Calculations on the reaction Co(CH2CHCH2)(CO)3* → Co(CH2CHCH2)(CO)2* + CO* on Co/Si-terminated CoSi(100) precovered with 6.4 Cl per nm² (1.56 nm² cell) with harmonic transition-state theory on optB88-vdW//rev-vdW-DF2 (remark: the same calculation in rev-vdW-DF2 missed its lab check on clean surfaces' barriers; the surface itself rearranges; the layer rearranges into a higher form than its reference, and a lower one may exist; the barrier may be too high, as the path starts above the reactants' lowest state; the saddle has no imaginary mode on a rigid slab; may be too fast, as any rise to the separated fragments isn't counted) yield a log₁₀ of the forward rate constant kf (s⁻¹) at 200 °C of 2.7, a log₁₀ of the forward rate constant kf (s⁻¹) at 300 °C of 4.5 and a log₁₀ of the forward rate constant kf (s⁻¹) at 400 °C of 5.8. Calculations on zinc replacing aluminum neighboring an oxygen-site vacancy in alpha-Al2O3 (charge +2, spin 1/2, about C1 symmetry, nucleus: Zn with 5 O at 1.90 to 2.01 Å, part of the defect, 2.0 Å from the atom with the most spin) with r2SCAN on HSE06 geometries (remark: the isotropic part lacks core polarization) yield an isotropic part of the zinc-67 hyperfine coupling of -77.7 MHz and a ⁶⁷Zn dipolar hyperfine coupling T (A∥ = a_iso + 2T) of -18.5 MHz.